compound, space group, theory, remark, E_form [eV per atom]
Sc2AlGa, P4/mmm, PBEsol, -, -0.54
Cu3WNbTa, Pm, HSE06, doubtful: it includes the strain energy of another functional's geometry, 0.28
TiZrHfS6, P3m1, vdW-DF-cx, doubtful: it includes the strain energy of another functional's geometry, -1.59
AlGa2In3P6, P-4m2, LDA, -, -0.34
HfTiS3Se, P3m1, LDA, doubtful: it includes the strain energy of another functional's geometry, -1.56
AlCaSb, I4/mmm, r2SCAN, -, -0.54
GeSn3S7Se, P3m1, LDA, doubtful: it includes the strain energy of another functional's geometry, -0.43
CrLi2O2, P-3m1, PBEsol, not the ground state, -1.49
Sc3Co6CdIn2, C2/m, rev-vdW-DF2, doubtful: it includes the strain energy of another functional's geometry, -0.18
Ba3Zn2O5, Immm, r2SCAN, -, -2.21
BaAg2SiS4, I222, SevenNet-0 (machine-learned potential), -, -0.92
VSnHf2O8, Cmm2, HSE06, -, -2.82